| compound | space group | method | remark | E_mix (ref. YNbO₄ and ScNbO₄, both I41/a) [meV atom⁻¹] |
|---|---|---|---|---|
| YScNb₂O₈ | I4̄ | LDA | doubtful: it includes the strain energy of another functional's geometry | 13.13 |